Simulation summary

With HSE06 hybrid DFT, we obtain for GaSc₂N₃(001) surface in #139 (19.7 Å thick film) an ionization energy of 4.12 eV. With HSE06@PBE, we obtain for an atomically thin sheet of Bi₂SSe₂ in #166 (1L) an ionization energy of 6.31 eV. Calculations on Ge₃C(11-20) surface in #156 (3.6 Å thick film) with DFT-LDA yield an ionization energy of 4.81 eV. With PW91, we obtain for the (010) surface of Ca2Ge2Se3Te3 in Cm (4.8 Å film) an ionization energy of 4.95 eV.